Simulation summary

- rhombohedral LuInAl2O6 [R3]: GGA-PBEsol (remark: doubtful) average distance d_avg from Lu to the 6 nearest atoms 2.231 Å